DFT results

Compound  Space group  System  Method  Result
monoclinic TiGe3O8  C2/m  -  DFT-HSE06  calculated smallest direct gap 3.796 eV
hexagonal ZrNbAl4  P6/mmm  -  mBEEF  ΔEf -0.34 eV/atom
rhombohedral NiB4  R-3m  (0001) plane strained biaxially by +2%, remaining dimensions unchanged  DFT-HSE06  calculated energy band gap 0.00 eV
cubic TiMnRhSn  F-43m  -  HISS  average volume per atom 14.5 Å3/atom